C11b Cr2Al (I4/mmm), +0.5% uniaxial strain along [001]; r2SCAN; density of states N(E) averaged over approximately E_F ± 0.2 eV: 0.779 states/eV per atom; average band velocity magnitude at E_F: 3.037 10⁵ m/s; total energy per atom referenced to zero strain: 0.230 meV per atom; uniaxial normal stress (compression negative): 1.231 GPa